DFT results

| Formula | Symmetry | System | Theory | Remark | Result |
|---|---|---|---|---|---|
| adsorbate-free W(110) surface | - | ordered monolayer of the carboxylic acid C12H22O2 (R-COOH → RCOO* + ½ H2, R = undec-10-enyl), 3.54 molecules per nm², 1 per cell | rev-vdW-DF2 | a carboxylate has bent over, and binds through its carbon too | number of gauche bonds in the tails 0 per cell; mean number of bonds to the surface 6 per molecule; mean bond length from the molecule's O to the surface's W 2.19 Å; mean bond length from the molecule's C to the surface's W 2.46 Å |
| one H atom captured in an O vacancy in a-InSnZnO_x (In:Sn:Zn = 1:1:1) | - | - | HISS | a learned potential made the glass; not checked against measurements | standard deviation over sites of the reaction energy per H of filling the vacancy from H2 gas (charge 0 when empty and +1 when filled, Fermi level at the conduction band minimum) 0.48 eV; standard deviation over sites of the reaction energy per H of filling the vacancy from H2 gas (charge +2 when empty and +1 when filled, Fermi level at the conduction band minimum) 0.55 eV |
| Hf | P6_3/mmc | In diffusing by the vacancy mechanism, on Hf's site, paired with a vacancy of Hf | RPBE on r2SCAN geometries | not checked against measurements | migration barrier (within the (001) plane) 0.90 eV; upper bound on the migration barrier (in all three dimensions) 1.03 eV; top of the highest hop in which the guest moves (above the lowest guest-vacancy pair) 0.90 eV; solute-vacancy binding energy (positive if they attract) 0.10 eV |
| Ga-Zn-O in the amorphous phase (Ga:Zn at. ratio 2:1) | - | O atom (of a hydroxyl; neighbours Zn at 2.03 Å (which has 4 O), Ga at 2.04 Å (5 O), Zn at 2.15 Å (4 O); H at 0.970 Å; 0.97 Å from the defect) at interstitial H (charge -1; as a hydroxyl; nearest metals Ga at 2.4 Å, Zn at 2.4 Å, Zn at 2.5 Å, Ga at 3.0 Å and Ga at 3.4 Å) | HSE06 on r2SCAN geometries | such values missed their lab check; a learned potential made the glass; metals trap two of the electrons; includes a lasting rearrangement of the glass | quadrupole coupling C_Q of ¹⁷O -5.58 MHz; field-gradient asymmetry η 0.61 |
| clean In0.5Ga0.5As(110) | - | Cl atom (bonded to In of the surface) of reacted Cl2 (split into Cl (on In) and Cl (on As)), coverage 0.69 per nm² | r2SCAN ΔSCF on r2SCAN+rVV10 geometries | not checked against measurements; the alloy is an ordered stand-in; other products may be lower | core-level Cl 2p3/2 binding-energy shift (relative to Cl bonded to Cl in gaseous Cl2) -5.44 eV; initial-state part of the Cl 2p3/2 shift (relative to Cl bonded to Cl in gaseous Cl2) -2.79 eV; final-state (screening) part of the Cl 2p3/2 shift (relative to Cl bonded to Cl in gaseous Cl2) -2.65 eV |
| ZnTe (F-43m) with Na on 6.25% of the Zn sites (1.1×10²¹ cm⁻³) | - | periodic array of neutral dopants, at the undoped r2SCAN+rVV10 lattice, no spin-orbit coupling | TASK on r2SCAN geometries | not checked against measurements | computed band gap of the undoped host 2.618 eV |
| RuAl(110) with 1.0 Cl per nm² on its terrace | - | etch step *Ru + *Cl → RuCl(g) (the Ru is an adatom, and takes Cl from the terrace), 1.00 nm² cell | r2SCAN+rVV10 | not checked against measurements; its electronic state is in doubt; r2SCAN+rVV10's magnetism here may be an artefact | reaction energy (to the adsorbed products, before desorption) -0.17 eV |
| β-Ga2O3 | C2/m | Re on Ga's site, on the Ga site with 6 O neighbours at a mean 2.00 Å, net spin 1 μB at charge +3 and 2 μB at charge +2 | DFT-HSE06 | the carrier changes its orbital on the way; from an extrapolated curve; such barriers missed their lab check, and real ones can be far lower | classical capture barrier from the configuration-coordinate curves (electron capture at charge +3) 1.06 eV |
| a 6-atom Al cluster on hydroxylated monoclinic HfO2(-111), with 2.3 terminal OH and 2.3 bridging OH per nm² | - | lowest form found, unreacted with the surface | DFT-PBEsol | the same calculation in r2SCAN+rVV10 missed its lab check; rests on an intact structure that is metastable against reacting with the surface | binding energy per atom against isolated adatoms (positive if bound) 0.55 eV; energy to detach one atom as an isolated adatom 0.97 eV; energy per atom relative to the bulk metal 0.95 eV; binding energy per atom against free atoms (positive if bound) 2.86 eV; energy to split into adsorbed clusters of 4 and 2 atoms 1.44 eV; energy to split into adsorbed clusters of 3 and 3 atoms 1.72 eV |
| step IrCl(CO)3* + B* → Ir(CO)3* + BCl* on Ir(111) with a preadsorbed B coverage of 21.3 nm⁻² | - | 1.03 nm² cell | rev-vdW-DF2 | the search may have missed a lower arrangement of the layer | Ir-Cl distance in the transition state (breaking bond) 2.68 Å; Cl-B distance in the transition state (forming bond) 2.42 Å; magnitude of the transition state's imaginary frequency (rigid slab) 197 cm-1; net Bader charge on the adsorbate in the transition state 0.04 e; zero-point correction to the forward barrier -0.07 eV |
| In-Zn-O in the amorphous phase (In:Zn at. ratio 5:1) | - | O atom (bonded to 3 In and 1 Zn; 2.40 Å from the defect) at interstitial H (charge -1; as H on metal; nearest metals In at 1.9 Å, In at 1.9 Å, In at 2.3 Å, In at 3.0 Å and Zn at 3.6 Å) | HSE06 on r2SCAN geometries | such values missed their lab check; a learned potential made the glass; usually not the lowest form at this charge | quadrupole coupling C_Q of ¹⁷O -2.41 MHz |
| Nb-Al compound Nb3Al | Pm-3n | free-standing (100) slab, 1.76 nm thick,, 13 atomic layers, both faces Al/Nb-terminated | DFT-r2SCAN | not checked against measurements; magnetic here, unlike the bulk, perhaps spuriously | excess energy over the bulk crystal (0 K, surplus atoms referred to Al metal) 0.244 eV/atom; excess energy per nominal surface area (0 K, surplus atoms referred to Al metal) 1.95 J/m² |
| an extra Mg atom in amorphous Ta3N5 | - | charge +2, Fermi level at mid-gap, mean over cells' lowest sites | HSE06 on r2SCAN geometries | not checked against measurements; a learned potential made the glass; the glass settled further in some cells | solution energy (against a free Mg atom) -5.13 eV |
| tungsten oxide WO3 | P2_1/c | Ni_i center, with the pure elements as reservoirs | rev-vdW-DF2 with HSE06 band edges | a lower state may be missing; not checked against measurements | formation energy with Fermi level in mid gap -1.47 eV; most stable charge with Fermi level in mid gap 3 e |
| Ga-Zn-O in the amorphous phase (Ga:Zn at. ratio 1:5) | - | O atom (bonded to 1 Ga and 3 Zn; 3.66 Å from the defect) at interstitial H (charge -1; as a hydroxyl; nearest metals Zn at 2.5 Å, Zn at 2.5 Å, Zn at 2.8 Å, Zn at 2.9 Å and Ga at 3.0 Å) | LAK on r2SCAN geometries | such values missed their lab check; a learned potential made the glass; metals trap two of the electrons, and in HSE06 such forms are almost never as stable as charge +1; includes a lasting rearrangement of the glass | quadrupole coupling C_Q of ¹⁷O 1.92 MHz |
| NH-terminated TiN(111) (1 ML of NH on the sites of the next N layer) | - | F atom (in F5W; bonded to W; accepting 2 H bonds from N; one of 4 alike) of the adsorbed product of the step N-H* + WF6 → N-WF5* + HF, coverage 1.08 per nm² | RPBE ΔSCF on r2SCAN+rVV10 geometries | not checked against measurements; an idealized termination; the product may have lower forms | core-level F 1s binding-energy shift (relative to F bonded to W in gaseous WF6, after adding the adsorbate-free surface's work function) -5.87 eV |